DFT results

* LaCo3Ni2 in P6/mmm: r2SCAN Drude plasma frequency 4.29 eV, r.m.s. Fermi speed 3.33 ×10⁵ m/s, resistivity–mean free path product (ρλ) 10.6 ×10⁻¹⁶ Ω m², spin polarisation of the current 20 %
* eta-Cu2In in P6_3/mmc: r2SCAN resistivity–mean free path product along the worst axis 17.1 ×10⁻¹⁶ Ω m²
* Rh3TlSnS2 in R-3m: r2SCAN hole eff. mass (ab plane) 0.22 mₑ, effective hole mass along the crystallographic c axis 0.45 mₑ
* Cs6Au2OCl2 in C2/m: r2SCAN+rVV10 mean Cs Bader volume 39.0 Å3, mean Au Bader volume 50.5 Å3, mean O Bader volume 20.1 Å3, mean Cl Bader volume 38.1 Å3
* Li4CoH6 in P4/mnc: r2SCAN volumetric mass density 1.69 g/cm3
* Cs2Li2CdF6 in C2/m: r2SCAN formation energy from the elements -2.9 eV per atom
* C12H13NO3 in P2_1: r2SCAN+rVV10 mean C Bader volume 9.1 Å3, mean H Bader volume 6.2 Å3, mean O Bader volume 16.4 Å3, mean N Bader volume 11.1 Å3
* potassium chromite (KCrO2) in P6_3/mmc: r2SCAN+U bulk/shear modulus ratio 1.63, longitudinal sound velocity 7.39 km/s, transverse sound velocity 4.29 km/s, Debye-averaged speed of sound 4.76 km/s, Debye temperature TD 620 K, minimum lattice thermal conductivity 1.7 W/m-K
* Cu3Ag in C2/m: r2SCAN average imaginary part of the interband relative permittivity (800–2500 nm) 5.3
* NaMgPuCl6 in P-31c: r2SCAN+U Pu magnetic moment 4.72 μB
* CsCeAuTe3 in Cmcm: r2SCAN+rVV10 formation energy from the elements -1.2 eV per atom
* C11H10CuN4O5 in P-1: r2SCAN+rVV10 formation energy from the elements -0.4 eV per atom
* Rb3HTe in Pm-3m: r2SCAN+rVV10 formation energy from the elements -0.9 eV per atom
* Pt2InSb in P-6m2: r2SCAN shortest Pt–Pt bond length 2.73 Å, distance between the nearest platinum and antimony atoms 2.75 Å, distance between the nearest platinum and indium atoms 2.76 Å
* Li3FeHP2O8 in P-1: r2SCAN+U cell volume per atom 9 A^3/atom
* BaRh in Pnma: r2SCAN average imaginary part of the interband relative permittivity (800–2500 nm) 21
* CsK2Cu3P2 in R-3m: r2SCAN with spin–orbit coupling hole-band spin splitting 0.00 meV, valence-band spin-splitting coefficient α 0.00 eV Å, spin-orbit-induced spin splitting in the conduction band 0.00 meV, CB spin-splitting coefficient α 0.00 eV Å
* MnAmO3 in Pnma: r2SCAN+U Drude plasma frequency 0.49 eV, r.m.s. Fermi speed 1.28 ×10⁵ m/s, resistivity–mean free path product (ρλ) 292 ×10⁻¹⁶ Ω m², ωp,min 0.33 eV, Drude plasma energy (maximum over directions) 0.70 eV, ρλ product along the best axis 166 ×10⁻¹⁶ Ω m²
* Cs2SnSbH in P2_1/m: r2SCAN+rVV10 electron effective mass for density of states calculations 0.63 mₑ, 300 K effective density of conduction-band states NC 1.2e+19 cm⁻³, energy of the next conduction band above the lowest one 0.41 eV, mh* 0.72 mₑ, density of states effective mass of holes 1.3 mₑ, hole effective density of states (Nv) at room temperature 3.6e+19 cm⁻³
* C4H6AgN3 in I-42d: r2SCAN with spin–orbit coupling hole-band spin splitting 0.00 meV, spin-orbit-induced spin splitting in the conduction band 0.00 meV
* Hf5Rh2In4 in Pbam: r2SCAN N(EF) with SOC 0.24 per eV per atom
* Hf6CoZn5 in Immm: r2SCAN mean Bader charge on hafnium atoms 1.13 e, mean Bader charge on cobalt atoms -1.29 e, mean Bader charge on zinc atoms -1.09 e
* Yb(SeO3)Cl in Pnma: r2SCAN mean Bader charge on ytterbium atoms 2.22 e, mean Bader charge on selenium atoms 2.14 e, mean Bader charge on chlorine atoms -0.75 e, mean Bader charge on oxygen atoms -1.20 e
* LaPt2GaSi in P4/nmm: r2SCAN resistivity–mean free path product along the worst axis 37.4 ×10⁻¹⁶ Ω m²